## gas-phase reaction MgI2 → MgI + I
PBE0-D3(BJ) results
Mg-L bond length in the reactant (L = leaving ligand, bound through I): 2.528 Å
total Wiberg-Mayer bond order to the leaving ligand: 0.49
compliance-based force constant of the bond that breaks: 143 N/m
q_Bader(leaving ligand) in the reactant: -0.80 e
vertical bond dissociation energy, electronic energy only: 351 kJ mol⁻¹